{"formula": "orthorhombic BeIrBa", "sg": "#64", "xc": "the learned potential PET-MAD, at its own relaxed structure and not DFT's", "MLIP-relaxed volume [Å³/atom]": 23.05, "MLFF-predicted E_form after MLFF relaxation [eV atom⁻¹]": -0.293, "energy relative to competing phases from a machine-learning potential at its own optimized geometries [meV/atom]": 155}
{"formula": "trigonal Zn4Cu", "sg": "#164", "xc": "the learned potential PET-MAD, at its own relaxed structure and not DFT's", "MLIP-relaxed volume [Å³/atom]": 13.50, "MLFF-predicted E_form after MLFF relaxation [eV atom⁻¹]": -0.031, "energy relative to competing phases from a machine-learning potential at its own optimized geometries [meV/atom]": 55}